Calculated properties

When Ir on Ga's site in wurtzite GaN [P63mc] (charge -1, spin 3/2, about C3v symmetry, nucleus: Ga with 4 N at 1.95 Å, 5.25 Å from the atom with the most spin) is calculated with DD-PBE0 on HSE06 geometries, the ⁶⁹Ga nuclear quadrupole coupling eQV_zz/h is -0.75 MHz and the ∫(ρ↑ − ρ↓) dV over the atom's Voronoi cell is 0.003 electrons.

We ran PBEsol on HSE06 geometries on Li on Ga's site next to a vacancy of O in β-Ga2O3 [C2/m] (charge +1, spin 1/2, on the Ga site with 4 O at a mean 1.84 Å and the O site with 3 Ga at a mean 1.91 Å, about C1 symmetry, nucleus: Ga with 4 O at 1.83 to 1.86 Å, 3.34 Å from the atom with the most spin) and found that its ⁶⁹Ga nuclear quadrupole coupling eQV_zz/h is 17.0 MHz and its ∫(ρ↑ − ρ↓) dV over the atom's Voronoi cell is -0.001 electrons.